interstitial oxygen in an a-Al<sub>2</sub>O<sub>3</sub> stack contacted on both sides by TiN(001) electrodes, interface 1, 7.4 Å from the electrode's outer plane, in the amorphous Al<sub>2</sub>O<sub>3</sub> film, 8.6×10¹³ /cm² / r2SCAN meta-GGA (remark: one site in one model; includes another atom's leaving its site) / charge state at the electrode Fermi level -2 e / Bader electron transfer from the defect to the electrode -1.32 / Bader charge of the O atom -1.68 e / nearest-neighbor distance of the O atom, to Al 1.72 Å
Al incorporated in place of Hf in a stack of (010)-oriented monoclinic HfO<sub>2</sub> between (110)-oriented tungsten electrodes with 5.6 additional O per nm², in monoclinic HfO<sub>2</sub>, 10.6 Å from the outermost electrode layer at interface 2, site with 7 O nearest neighbours, areal density 9.4×10¹³ cm⁻² / r2SCAN meta-GGA (remark: one site in one model) / charge state at the electrode Fermi level -1 e / Bader electron transfer from the defect to the electrode -0.37 / Bader charge of the Al atom 2.60 e / nearest-neighbor distance of the Al atom, to O 1.85 Å
O vacancy in an Mo(110)–a-Al<sub>2</sub>O<sub>3</sub>–Mo(110) sandwich containing 6.2 surplus O atoms per nm², site in the amorphous Al<sub>2</sub>O<sub>3</sub> film with 3 Al bonds, 5.9 Å from the electrode's outermost plane at interface 2, 8.9×10¹³ cm⁻² / HSE06 hybrid DFT (remark: one site in one model) / charge state at the electrode Fermi level 0.00 e / minimum Al–Al separation across the vacancy 2.63 Å
an O vacancy in a stack of monoclinic ZrO2(010) between TiN(001) electrodes with 5.5 more O per nm², 9.3 Å from the electrode's outer plane at interface 1, in the monoclinic ZrO2, at a site bonded to 3 Zr, 9.2×10¹³ per cm² / r2SCAN meta-GGA (remark: one site in one model; another charge is nearly as low) / charge state at the electrode Fermi level 2 e / Bader electron transfer from the defect to the electrode 0.73 / minimum Zr–Zr separation across the vacancy 3.66 Å
nitrogen on oxygen's site in a stack of monoclinic HfO<sub>2</sub>(001) sandwiched between TaC(001) electrodes, in monoclinic HfO<sub>2</sub>, 9.1 Å from the outermost electrode layer at interface 1, site with 3 Hf nearest neighbours, areal density 7.5×10¹³ cm⁻² / HSE06 hybrid DFT (remark: one site in one model) / charge state at the electrode Fermi level -1 e / Bader electron transfer from the defect to the electrode -0.36 / nearest-neighbor distance of the N atom, to Hf 1.99 Å / Bader charge of the N atom -1.71 e
oxygen vacancy defect in an amorphous SiO<sub>2</sub> capacitor with top and bottom TiN(001) electrodes and 1.7 more oxygen atoms per nm², site in the amorphous SiO<sub>2</sub> film with 2 Si bonds, 8.3 Å from the electrode's outermost plane at interface 2, 8.6×10¹³ cm⁻² / HSE06 hybrid DFT (remark: one site in one model) / charge state at the electrode Fermi level 0.00 e / Bader electron transfer from the defect to the electrode 0.00 / minimum Si–Si separation across the vacancy 2.78 Å
N on O's site in a stack of amorphous SiO2 between Mo(110) electrodes with 1.8 more O per nm², 4.7 Å from the electrode's outer plane at interface 1, in the amorphous SiO2, at a site bonded to 2 Si, 8.9×10¹³ per cm² / LAK (remark: one site in one model) / charge state at the electrode Fermi level -1 e / Bader electron transfer from the defect to the electrode -0.38 / Bader charge of the N atom -2.37 e
oxygen vacancy in TiN(001)/m-HfO<sub>2</sub>(010)/TiN(001) stack with 3.7 extra O atoms per nm², in monoclinic HfO<sub>2</sub>, 10.0 Å from the outermost electrode layer at interface 1, site with 3 Hf nearest neighbours, areal density 9.4×10¹³ cm⁻² / r2SCAN meta-GGA (remark: one site in one model; another charge is nearly as low) / charge state at the electrode Fermi level 1 e / Bader electron transfer from the defect to the electrode 0.57 / minimum Hf–Hf separation across the vacancy 3.44 Å
O interstitial in a Ti<sub>3</sub>AlC(001)/monoclinic HfO<sub>2</sub>(001)/Ti<sub>3</sub>AlC(001) stack, interface 1, 7.6 Å between the defect and the outermost electrode plane, in m-phase HfO<sub>2</sub>, 7.5·10¹³ cm⁻² / r2SCAN meta-GGA (remark: one site in one model; the defect moves or rebonds away from this site) / charge state at the electrode Fermi level -2 e / Bader electron transfer from the defect to the electrode -0.46 / Bader charge of the O atom -1.32 e / nearest-neighbor distance of the O atom, to Hf 2.03 Å
H_O in orthorhombic Hf<sub>0.5</sub>Zr<sub>0.5</sub>O<sub>2</sub> between TiN(111) electrodes with 5.6 extra O per nm², 6.3×10¹³ defects/cm² in orthorhombic Hf<sub>0.5</sub>Zr<sub>0.5</sub>O<sub>2</sub>, on sites bonded to 2 Hf and 1 Zr, 8.0 Å from the electrode's outermost atomic layer at interface 1 / LAK (remark: one site in one model; the defect moves or rebonds away from this site; includes another atom's leaving its site; the oxide holds a little charge at the Fermi level) / charge state at the electrode Fermi level -1 e
N on O's site in a stack of monoclinic HfO2(010) between Pt(111) electrodes, 9.7 Å from the electrode's outer plane at interface 1, in the monoclinic HfO2, at a site bonded to 3 Hf, 9.4×10¹³ per cm² / LAK (remark: one site in one model; includes a false magnetism of the electrode) / charge state at the electrode Fermi level -1 e / Bader electron transfer from the defect to the electrode -0.40 / Bader charge of the N atom -1.73 e
N substituting for O in a stack of amorphous Al<sub>2</sub>O<sub>3</sub> sandwiched between TaN(001) electrodes, with 4.8 nm⁻² of excess O, site in the amorphous Al<sub>2</sub>O<sub>3</sub> film with 3 Al bonds, 8.8 Å from the electrode's outermost plane at interface 1, 8.0×10¹³ cm⁻² / LAK (remark: one site in one model) / charge state at the electrode Fermi level -1 e / Bader electron transfer from the defect to the electrode -0.40 / Bader charge of the N atom -2.45 e